Computed values

* B₂Ru₅Sc₂W [P4/mbm]: DFT-r2SCAN avg. Bader vol. (Sc) 9.7 Å³, avg. Bader vol. (W) 14.4 Å³, avg. Bader vol. (Ru) 16.8 Å³, avg. Bader vol. (B) 8.0 Å³
* HfRhZr₄ [C2/m]: DFT-r2SCAN avg. Bader vol. (Hf) 20.2 Å³, avg. Bader vol. (Zr) 19.4 Å³, avg. Bader vol. (Rh) 27.9 Å³
* Ni3Pt [C2/m]: DFT-r2SCAN avg. Bader vol. (Ni) 10.6 Å³, avg. Bader vol. (Pt) 16.3 Å³
* AlClS₄Sb₂ [C2/m]: r2SCAN+rVV10 avg. Bader vol. (Al) 4.8 Å³, avg. Bader vol. (Sb) 22.0 Å³, avg. Bader vol. (S) 25.4 Å³, avg. Bader vol. (Cl) 30.0 Å³
* C₃₀H₂₆N₈NiO₄S₆ [P-1]: r2SCAN+rVV10 avg. Bader vol. (Ni) 13.2 Å³, avg. Bader vol. (C) 9.9 Å³, avg. Bader vol. (O) 16.4 Å³, avg. Bader vol. (N) 12.7 Å³, avg. Bader vol. (H) 5.9 Å³, avg. Bader vol. (S) 25.9 Å³
* Rb4SrBr6 [R-3c]: r2SCAN+rVV10 avg. Bader vol. (Rb) 29.2 Å³, avg. Bader vol. (Sr) 18.6 Å³, avg. Bader vol. (Br) 44.2 Å³
* Mg₃Pd₃Sc [R3m]: DFT-r2SCAN avg. Bader vol. (Sc) 12.3 Å³, avg. Bader vol. (Mg) 6.7 Å³, avg. Bader vol. (Pd) 31.5 Å³
* C₃Ge₃Mn₄Ti₂ [C2/c]: DFT-r2SCAN avg. Bader vol. (Ti) 8.9 Å³, avg. Bader vol. (Mn) 9.9 Å³, avg. Bader vol. (Ge) 18.7 Å³, avg. Bader vol. (C) 11.1 Å³
* AsFeNi [P4/nmm]: DFT-r2SCAN avg. Bader vol. (Fe) 10.3 Å³, avg. Bader vol. (Ni) 11.5 Å³, avg. Bader vol. (As) 16.9 Å³
* NASICON-type MnO₂₄P₆Ti₄: r2SCAN+U avg. Bader vol. (Mn) 11.8 Å³, avg. Bader vol. (Ti) 6.7 Å³, avg. Bader vol. (P) 2.8 Å³, avg. Bader vol. (O) 15.8 Å³
* Sb4As2Se3 [C2/m]: r2SCAN+rVV10 avg. Bader vol. (Sb) 24.5 Å³, avg. Bader vol. (As) 30.9 Å³, avg. Bader vol. (Se) 29.7 Å³
* B₂CeRu₃ [P6/mmm]: DFT-r2SCAN avg. Bader vol. (Ce) 17.6 Å³, avg. Bader vol. (Ru) 15.2 Å³, avg. Bader vol. (B) 7.8 Å³
* GeMn₃Na₃O₈ [C2/m]: r2SCAN+U avg. Bader vol. (Na) 7.9 Å³, avg. Bader vol. (Mn) 8.3 Å³, avg. Bader vol. (Ge) 6.3 Å³, avg. Bader vol. (O) 14.1 Å³
* GeSeTe [Pmm2]: r2SCAN+rVV10 avg. Bader vol. (Ge) 18.3 Å³, avg. Bader vol. (Te) 36.0 Å³, avg. Bader vol. (Se) 31.5 Å³
* LaRh2Bi3 [Pmc21]: DFT-r2SCAN avg. Bader vol. (La) 21.8 Å³, avg. Bader vol. (Rh) 22.2 Å³, avg. Bader vol. (Bi) 26.6 Å³
* K2RhOs3O12 [R-3m]: DFT-r2SCAN avg. Bader vol. (K) 23.4 Å³, avg. Bader vol. (Rh) 11.2 Å³, avg. Bader vol. (Os) 9.7 Å³, avg. Bader vol. (O) 13.9 Å³